GGA-PBEsol run on polar Pca2₁ Hf0.5Zr0.5O2 containing Sr on 3.12% of cation sites together with compensating O-site vacancies on 1.56% of O sites, in-plane lattice fixed to the polar phase's (001) plane at +2% biaxial strain, most stable orientation of this phase, one Zr16Hf15SrO63 special quasirandom structure (remark: not checked against measurements) finished: energy relative to the polar Pca21 film = -14.1 meV per formula unit